DFT results

2-cation-layer rutile (P42/mnm) TiO2(101) slab in vacuum, unpassivated / LDA on r2SCAN+rVV10 geometries (remark: not checked against measurements; these methods wrongly put other TiO2 phases below rutile) / total energy referenced to the bulk rutile structure (space group P42/mnm): 956.8 meV per cation